Calculated properties

We ran harmonic transition-state theory on r²SCAN+rVV10//rev-vdW-DF2 on the surface reaction CH₃OH(ads) → CH₂OH(ads) + H(ads) on Cp-covered Mo(110) (2.3 Cp nm⁻²) (simulation cell of 1.75 nm² in the surface plane) (remark: the same calculation in rev-vdW-DF2 missed its lab check on clean surfaces' barriers; any barrier to entering the layer is left out) and found that its log10 of the reaction probability per collision from the gas (300 °C, if the layer doesn't block it) is -2.5.